AbC BaC structure of the antiparallel (AP) bilayer with MgCl2 above ZrS2, sites labeled bottom to top, uppercase for anions and lowercase for cations, strained to the same lattice parameter; rev-vdW-DF2 (remark: not checked against measurements); vacuum-aligned VBM (upper-side vacuum): -6.499 eV; conduction band minimum relative to the top vacuum level: -5.421 eV
single-layer HfS2 stacked on polar single-layer CuInP2Se6, √3×√3/1×1 supercell, twist angle 30°, polar layer strained to match, its polarization pointing toward HfS2, which is on its Cu side; r²SCAN+rVV10 (remark: not checked against measurements); minus the ionisation energy measured to the vacuum above, at Γ in the supercell's folded Brillouin zone: -5.544 eV; contribution of layer 1 from the bottom to the valence band maximum: 100 %; contribution of layer 2 from the bottom to the valence band maximum: 0.00 %; conduction-band minimum referenced to the vacuum level above the slab, at M (folded supercell BZ): -5.118 eV; CBM weight on layer 1 from the bottom: 1 %; CBM weight on layer 2 from the bottom: 99 %
single quintuple layer of AlInS3 in the α-In2Se3 type with S-Al-S-In-S atomic sheets from the bottom, geometry optimized from a polar guess, CN 4 metal at the bottom and CN 6 metal at the top; r²SCAN+rVV10 (remark: not checked against measurements; another form is lower than the polar one); vacuum-aligned VBM at Γ (upper-side vacuum): -7.203 eV; vacuum-aligned CBM at M (top-side vacuum reference): -5.178 eV
a parallel bilayer of GaSe-type AlSe on GaSe in AbbA CaaC stacking, sites lettered from the bottom, anions in capitals, strained to a common lattice; rev-vdW-DF2 (remark: not checked against measurements); vacuum-aligned VBM (upper-side vacuum): -5.693 eV; conduction band minimum relative to the top vacuum level: -4.122 eV
bilayer of SnSSe (S-Sn-Se from the bottom) on SnSSe (Se-Sn-S from the bottom) in AcB AcB stacking, stacking order: bottom → top, anions: uppercase; HSE06 on r²SCAN+rVV10 geometries (remark: not checked against measurements); VBM energy at 0.08 of the Γ→M path referenced to the vacuum level above: -6.584 eV; contribution of layer 1 from the bottom to the valence band maximum: 50 %; contribution of layer 2 from the bottom to the valence band maximum: 50 %; vacuum-aligned CBM at M (top-side vacuum reference): -4.927 eV; CBM weight on layer 1 from the bottom: 50 %; CBM weight on layer 2 from the bottom: 50 %
HfSe2 under HfSSe (Se-Hf-S from the bottom), AbC AcB-stacked bilayer, sites labeled bottom to top, uppercase for anions and lowercase for cations, strained to the same lattice parameter; HSE06 on r²SCAN+rVV10 geometries (remark: not checked against measurements); vacuum-aligned VBM at Γ (upper-side vacuum): -5.893 eV; contribution of layer 1 from the bottom to the valence band maximum: 99 %; contribution of layer 2 from the bottom to the valence band maximum: 1 %; vacuum-aligned CBM at M (top-side vacuum reference): -4.758 eV; CBM weight on layer 1 from the bottom: 6 %; CBM weight on layer 2 from the bottom: 94 %
antiparallel-stacked CdCl2 bilayer in the AbC AcB configuration, stacking order: bottom → top, anions: uppercase; rev-vdW-DF2 (remark: not checked against measurements); vacuum-aligned VBM (upper-side vacuum): -8.105 eV; conduction band minimum relative to the top vacuum level: -4.476 eV
bilayer of H-MoSeTe (Se-Mo-Te from the bottom) on H-MoSeTe (Te-Mo-Se from the bottom) in AbA BcB stacking, stacking order: bottom → top, anions: uppercase; optB86b-vdW (remark: not checked against measurements); vacuum-aligned VBM (upper-side vacuum): -4.368 eV; conduction band minimum relative to the top vacuum level: -3.742 eV